Calculated properties

| formula | symmetry | theory | remark | result | lab value |
|---|---|---|---|---|---|
| Ga2NP | P-4m2 | PET-OMat-S (machine-learned potential) | - | elastic constant C44 82.84 GPa | - |
| rhombohedral ordered Mg₀.₇₅Zn₀.₂₅Se | R3̄m | PET-OMat-S (machine-learned potential) | - | elastic constant C44 27.89 GPa; Poisson's ratio (Hill average) 0.284; longitudinal speed of sound in a polycrystal 4.673 km/s; transverse speed of sound in a polycrystal 2.565 km/s; elastic Debye temperature 310.8 K | - |
| trigonal ZrSi₅C₆ | P3m1 | SevenNet-0 (machine-learned potential) | doubtful: the cell is unstable against strain in DFT | elastic constant C44 43.85 GPa; Poisson's ratio (Hill average) 0.329; longitudinal speed of sound in a polycrystal 9.127 km/s; transverse speed of sound in a polycrystal 4.606 km/s; elastic Debye temperature 683.7 K | - |
| rhombohedral ordered Mg₀.₂₅Cd₀.₅Hg₀.₂₅O | R3m | CHGNet 0.3.0 (machine-learned potential) | - | elastic constant C44 16.64 GPa; Poisson's ratio (Hill average) 0.416; longitudinal speed of sound in a polycrystal 4.134 km/s; transverse speed of sound in a polycrystal 1.567 km/s; elastic Debye temperature 208.8 K | - |
| 3C-metallic silver | - | PBEsol | - | elastic constant C44 53.32 GPa; melting point 1193 K; Poisson's ratio (Hill average) 0.367; longitudinal speed of sound in a polycrystal 3.922 km/s; transverse speed of sound in a polycrystal 1.800 km/s; elastic Debye temperature 236.6 K | C44 45.5 GPa (single crystal, 298 K), melting point 960.5 °C (fcc, in vacuum or in graphite crucible), Poisson's ratio 0.37 (fcc, annealed), longitudinal speed of sound 3650 m/s, or 3.65 km/s (298 K), transverse speed of sound 1.6 km/s (0.99 fine), Debye temperature 225 K (fcc) |
| trigonal Sr₃HfTi₂O₉ | P3̄m1 | MACE-MPA-0 (machine-learned potential) | - | elastic constant C44 105.4 GPa | - |
| Au | Fm-3m | rev-vdW-DF2 | - | elastic constant C44 33.15 GPa; Poisson's ratio (Hill average) 0.434; longitudinal speed of sound in a polycrystal 3.181 km/s; transverse speed of sound in a polycrystal 1.088 km/s; elastic Debye temperature 141.7 K | C44 42 GPa (cubic, single crystal, 296.5 K), Poisson's ratio 0.42 (fcc), longitudinal speed of sound 3240 m/s (293 K, hard drawn), transverse speed of sound 1200 m/s (293 K, hard-drawn), Debye temperature 175 K (resistivity, electrical conductivity) |
| L12 NbRu₃ | - | PBEsol | - | elastic constant C44 187.3 GPa; Poisson's ratio (Hill average) 0.286; longitudinal speed of sound in a polycrystal 6.551 km/s; transverse speed of sound in a polycrystal 3.584 km/s; elastic Debye temperature 490.5 K | - |
| trigonal CdHgZnTe₃ | P3m1 | PET-OMAD-S (machine-learned potential) | - | elastic constant C44 13.49 GPa; Poisson's ratio (Hill average) 0.340; longitudinal speed of sound in a polycrystal 3.113 km/s; transverse speed of sound in a polycrystal 1.533 km/s; elastic Debye temperature 161.0 K | - |
| trigonal Mg₂Zn₄S₃Se₃ | P3m1 | PET-MAD-S 1.6 (machine-learned potential) | - | elastic constant C44 19.90 GPa; Poisson's ratio (Hill average) 0.315; longitudinal speed of sound in a polycrystal 4.869 km/s; transverse speed of sound in a polycrystal 2.530 km/s; elastic Debye temperature 299.9 K | - |
| CuAu-I ordered In₀.₅Ga₀.₅As | P4̄m2 | PBE | doubtful | elastic constant C44 39.22 GPa; Poisson's ratio (Hill average) 0.272; Vickers hardness (empirical estimate) 4.366 GPa; longitudinal speed of sound in a polycrystal 4.205 km/s; transverse speed of sound in a polycrystal 2.355 km/s; elastic Debye temperature 261.3 K | - |
| GeTiCSn | P3m1 | PET-OMat-S (machine-learned potential) | - | elastic constant C44 25.65 GPa | - |